{"compound": "CoNiAl6", "space_group": "#160", "system": "neutral Al on the Ni site (Al_Ni), 32 atoms/cell", "method": "GGA-PBEsol", "density of states N(E) averaged over approximately EF ± 0.4 eV [states/eV per atom]": 0.572, "DOS spin polarization near EF [%]": -16.48, "net spin magnetic moment per cell [μ_B]": 3.505, "maximum local spin moment [μ_B]": 1.188}